Simulation summary

When migration of the Cl(O)–v(O) pair in hafnon (HfO₄Si) (path: the lowest for long-range travel, charge +1) is calculated with hybrid DFT (HSE06) (remark: not checked against measurements), the lowest principal value of the elastic dipole difference, saddle point minus orientation-averaged ground state (positive = expansive) is -11.0 eV, the intermediate principal value of the saddle-point elastic dipole tensor relative to the orientation-averaged ground state (positive = expansive) is -4.1 eV and the ΔP_max, largest principal elastic dipole of the transition state after subtracting the orientation-averaged ground-state dipole (positive for dilatation of the crystal) is 14.1 eV.
We ran rev-vdW-DF2 on r2SCAN+rVV10 geometries on one N2 molecule in glassy MgSiO₃ (at the minimum-energy site of one simulation cell, centre 2.36 Å from the closest atom of the guest-free glass, closest contact N···Mg = 2.30 Å) (remark: not checked against measurements; a learned potential made the glass) and found that its solution energy (relative to the free gas, negative if bound) is 0.58 eV.